First-principles data

wurtzite tin carbide (P6₃mc)
functional: PBE
cell volume per atom: 16.4 Å3/atom

zirconium ditelluride (ZrTe₂) (P3̄m1), (0001) biaxial strain, ε = -0.5%
functional: LDA
cell volume per atom: 28.3 Å3/atom